Calculated properties

With PET-MAD-S 1.6 (machine-learned potential), we obtain for Ag₆BiSbS₄Se₄ [#1] an average volume per atom of 25.6 A^3/atom.

Calculations on a (001) slab of V₂TiO₅ [#63] (film thickness 4.9 Å) with r2SCAN+D3(BJ)-ATM yield a VBM depth below vacuum of 3.95 eV.

With DFT-r2SCAN, we obtain for a (110) slab of Ba₄Mg₅Y [#123] (film thickness 11.6 Å) a WF of 2.55 eV.

With DFT-r2SCAN, we obtain for Ag₉Cu [#12] an average volume per atom of 16.7 A^3/atom.